Calculated properties

A neutral In vacancy in ordered Sc0.5In0.5N [R-3m] (28-atom simulation cell) was studied in r2SCAN (remark: doubtful: the moment doesn't fit the electron count, so bands are partly filled on this k-mesh), where its net spin moment of the cell equals 2.704 μB and its largest spin moment on one atom equals 0.306 μB.

A neutral As vacancy (next to 3 Al and 1 Ga) in GaAl2As3 [P3m1] (54-atom supercell under +1% (0001) biaxial strain ({111} of the parent cubic lattice)) was studied in r2SCAN (remark: doubtful), where its net spin moment of the cell equals 0.500 μB and its largest spin moment on one atom equals 0.038 μB.

Zr substituting for Ta in TaNbO5 [Pm] (1 out of 4) was studied in revTPSS (remark: doubtful), where its net spin moment of the cell equals 0.496 μB and its largest spin moment on one atom equals 0.050 μB.

N substituting for O (next to 2 Ge and 1 Si) in ordered Ge0.5Si0.5O2 [P-421m] (with 12.5% nitrogen) was studied in PBE+D3, where its net spin moment of the cell equals 1 μB and its largest spin moment on one atom equals 0.286 μB.

Within PBE, a neutral Al vacancy (site 1 of 4) in Al6As3SbP2 [Cm] (36-atom simulation cell) (remark: doubtful) is found to have a net spin moment of the cell of 0.330 μB and a largest spin moment on one atom of 0.130 μB.

Within PBE, S substituting for F in rhombohedral gallium(III) fluoride (with 4.17% sulfur) is found to have a net spin moment of the cell of 1 μB and a largest spin moment on one atom of 0.926 μB.

Within WC, a neutral Sn vacancy (site 1 of 4) in Sn2SiGe3 [P3m1] (36-atom cell) (remark: doubtful) is found to have a net spin moment of the cell of 0.203 μB and a largest spin moment on one atom of 0.036 μB.

Within PBEsol, the neutral Mo self-interstitial in ordered MoS0.75Te1.25 [Pm] (24-atom simulation cell) (remark: doubtful: the moment doesn't fit the electron count, so bands are partly filled on this k-mesh) is found to have a net spin moment of the cell of 1.767 μB and a largest spin moment on one atom of 0.909 μB.

Within PBE, Ru substituting for Nb in lithium hexafluoroniobate [R-3] (1 out of 4) is found to have a net spin moment of the cell of 3 μB and a largest spin moment on one atom of 2.107 μB.

A neutral As vacancy in InGa2P2As [Cm] (36-atom simulation cell) was studied in LDA (remark: doubtful), where its net spin moment of the cell equals 0.001 μB and its largest spin moment on one atom equals 0.000 μB.

A neutral Cl vacancy (site 2 of 3) in chromic chloride [P3212] (24-atom simulation cell) was studied in LDA, where its net spin moment of the cell equals 19 μB and its largest spin moment on one atom equals 3.549 μB.

Within PBE, a neutral Br vacancy in Cs2IBr [I4/mmm] (under -0.8% of biaxial strain in the (001) plane, 32-atom cell) (remark: doubtful) is found to have a net spin moment of the cell of 0.001 μB and a largest spin moment on one atom of 0.000 μB.

A neutral Al vacancy (site 4 of 6) in Al6As5Sb [P3m1] (36-atom simulation cell) was studied in revPBE+D3(BJ), where its net spin moment of the cell equals 0.957 μB and its largest spin moment on one atom equals 0.153 μB.

A neutral Al vacancy in InAlN2 [P3m1] (36-atom cell) was studied in r2SCAN, where its net spin moment of the cell equals 3.001 μB and its largest spin moment on one atom equals 0.492 μB.

Within PW91, a neutral Al interstitial in GaAl6Sb7 [I-4m2] (28-atom cell) (remark: doubtful) is found to have a net spin moment of the cell of 0.374 μB and a largest spin moment on one atom of 0.111 μB.

Within PBE, a neutral Ga vacancy in CuGaI4 [I-4] (30-atom cell) is found to have a net spin moment of the cell of 1 μB and a largest spin moment on one atom of 0.113 μB.

In substituting for Zn (site 1 of 3) in ordered Mg0.25Zn0.75O [P3m1] (with 16.7% indium) was studied in revPBE+D3(BJ) (remark: doubtful), where its net spin moment of the cell equals 0.118 μB and its largest spin moment on one atom equals 0.022 μB.

N substituting for O (next to 4 Al) in Al4SnO8 [C2/m] (1 out of 24) was studied in PBE, where its net spin moment of the cell equals 1 μB and its largest spin moment on one atom equals 0.716 μB.

In substituting for Pb (site 3 of 4) in Pb2ZnO3 [P4mm] (with 12.5% indium) was studied in LDA, where its net spin moment of the cell equals 0.918 μB and its largest spin moment on one atom equals 0.382 μB.

Within HSEsol, neutral Li in an interstitial position in O3-sodium cobalt oxide [R-3m] (28-atom simulation cell) is found to have a net spin moment of the cell of 1 μB and a largest spin moment on one atom of 0.386 μB.

Within PW91, Te substituting for Br in caesium bromide [I4/mmm] ((001)-oriented, in-plane biaxial strain of -1.5%, 1 of 16 sites doped) is found to have a net spin moment of the cell of 1 μB and a largest spin moment on one atom of 0.421 μB.

A neutral Al vacancy (site 1 of 2) in Al4In7GaN12 [P3m1] (24-atom simulation cell) was studied in PBEsol+D3(BJ), where its net spin moment of the cell equals 2.958 μB and its largest spin moment on one atom equals 0.480 μB.

Within PBE+D3(BJ), N substituting for O (1-fold site) in shcherbinaite (divanadium pentoxide) (with 10% nitrogen) is found to have a net spin moment of the cell of 1 μB.

Neutral Ca on the Y site in Na3CaYSe4 [P-43m] (36-atom simulation cell) was studied in PBE (remark: doubtful: the moment doesn't fit the electron count, so bands are partly filled on this k-mesh), where its net spin moment of the cell equals 0.757 μB and its largest spin moment on one atom equals 0.070 μB.

A neutral O vacancy (next to 4 La) in pyrochlore lanthanum stannate (44-atom simulation cell) was studied in PBEsol (remark: doubtful), where its net spin moment of the cell equals 0.111 μB and its largest spin moment on one atom equals 0.010 μB.

Within PBEsol, Te substituting for Cl in PbClI [Pnma] (1 in 8) is found to have a net spin moment of the cell of 1 μB and a largest spin moment on one atom of 0.257 μB.

Ga substituting for Ti (site 2 of 2) in CuFeTi2O6 [R3] (1 out of 8) was studied in r2SCAN, where its net spin moment of the cell equals 21 μB and its largest spin moment on one atom equals 3.844 μB.

P substituting for Se in HfSn2S5Se [P3m1] (1 in 4) was studied in PBE (remark: doubtful: the moment doesn't fit the electron count, so bands are partly filled on this k-mesh), where its net spin moment of the cell equals 0.778 μB and its largest spin moment on one atom equals 0.324 μB.

Within LDA, As substituting for Se in a sheet of GeSSe (1 out of 12) (remark: doubtful) is found to have a net spin moment of the cell of 0.402 μB and a largest spin moment on one atom of 0.034 μB.

Pb substituting for Ga in zinc-blende gallium monophosphide (1 out of 16) was studied in PBEsol (remark: doubtful), where its net spin moment of the cell equals 0.000 μB and its largest spin moment on one atom equals 0.000 μB.

In substituting for Ge (site 3 of 3) in ordered Sn0.25Ge0.375Si0.375 [P3m1] (1 out of 12) was studied in r²SCAN+D3(BJ) (remark: doubtful), where its net spin moment of the cell equals 0.404 μB and its largest spin moment on one atom equals 0.024 μB.

A neutral Li vacancy (site 1 of 2) in ordered LiTa0.5Nb0.5O3 [R3] (40-atom simulation cell) was studied in PBEsol, where its net spin moment of the cell equals 0.998 μB and its largest spin moment on one atom equals 0.057 μB.